First-principles data

Calculations on AgTeSe (space group R3m) with r2SCAN+rVV10 yield a volume of 27 Å³/atom.

With r²SCAN, we obtain for BaCuAlGe2 (space group I-4m2) an electrons per atom (filled shells, Ba 5p) of 5.9, a band centre from the Fermi level (filled shells, Ba 5p) of -13.78 eV, an electrons per atom (filled shells, Cu 3d) of 9.8, a band centre from the Fermi level (filled shells, Cu 3d) of -3.25 eV, an electrons per atom (filled shells, Al 3p) of 2.1 and a band centre from the Fermi level (filled shells, Al 3p) of -4.89 eV.

With r2SCAN+U+rVV10 shifted to the HSE06 gap, we obtain for MnHClF2 (space group P21/m) a refractive index at long wavelengths of 1.64, an electronic permittivity of 2.70, a refractive index at 589 nm of 1.66, a birefringence at long wavelengths of 0.035, a birefringence at 589 nm of 0.035 and a Abbe number of 51.

Calculations on C14H13BClF2N3O (space group P-1) with HSE06 yield a calculated least direct gap of 2.31 eV and a calculated band gap with spin-orbit coupling of 2.21 eV.

With r²SCAN, we obtain for CeHTe (space group P-6m2) an electron density of states mass of 1.4 m_e, an effective density of conduction states at 300 K of 4.1e+19 per cm³, a distance to the next conduction band of its spin of 0.04 eV, a hole mass of 16 m_e, a hole density of states mass of 11 m_e and an effective density of valence states at 300 K of 8.9e+20 per cm³.

Calculations on C11H12Cl4CuN2 (space group C2/c) with r2SCAN+rVV10 yield an energy of formation of -0.2 eV/atom.

With r²SCAN, we obtain for Sc2Ru2C3 (space group C2/m) a unscreened plasma energy of free electrons of 3.72 eV, a least unscreened plasma energy over polarisations of 2.82 eV, a lowest plasmon of 17.45 eV, a sunlight absorbed by an opaque piece of 46 %, a daylight through a 10 nm film of 28 % and a width of hyperbolic range of 0.00 eV.

Calculations on La2Rh2Zn15 (space group R-3m) with r²SCAN yield a nearest neighbours (Zn–Zn) of 2.51 Å, a nearest neighbours (Rh–Zn) of 2.71 Å and a nearest neighbours (La–Rh) of 2.92 Å.

With r2SCAN+rVV10, we obtain for C12H11IN2S (space group Cc) an elastic constant (C46) of -2.8 GPa.

With r²SCAN, we obtain for Ca3Pt2Si4 (space group C2/m) an energy of formation of -0.8 eV/atom.

With r²SCAN, we obtain for Ca2ScRh5Si2 (space group P4/mbm) a unscreened plasma energy of free electrons of 3.60 eV, a least unscreened plasma energy over polarisations of 2.83 eV, a lowest plasmon of 12.46 eV, a plasmonic quality −ε1/ε2 at 633 nm of 0.15, a sunlight absorbed by an opaque piece of 44 % and a daylight through a 10 nm film of 35 %.

Calculations on La3RhIrPtSn3 (space group P-6) with r²SCAN yield an elastic constant (C11) of 154 GPa, an elastic constant (C12) of 67.0 GPa, an elastic constant (C13) of 82.6 GPa, an elastic constant (C33) of 172 GPa and an elastic constant (C44) of 50.1 GPa.